{"compound": "free film of layered hexagonal (P63/mmc) GaN", "system": "bare, from a bulk-plus-surface energy balance alone", "method": "r²SCAN on r²SCAN+rVV10 geometries", "remark": "the same calculation in r2SCAN+rVV10 missed its lab check; rough under about 2 nm", "thickness below which it is more stable than the wurtzite (P63mc) phase (at that phase's density) [nm]": 0.84}